{"formula": "SiSbH", "sg": "P3m1", "xc": "rev-vdW-DF2", "B0 [GPa]": 21}